[HSE06 on r²SCAN geometries] a-GaZnO (Ga:Zn = 5:1), O atom (bonded to 4 Ga; 3.33 Å from the defect) at an O vacancy holding one H (charge -1; as H on metal; the missing O was bonded to 3 Ga; nearest metals Ga at 1.6 Å, Ga at 1.7 Å, Ga at 2.2 Å, Ga at 3.2 Å and Ga at 3.3 Å) (remark: such values missed their lab check; a learned potential made the glass; metals trap two of the electrons): ¹⁷O QCC (C_Q) = -2.44 MHz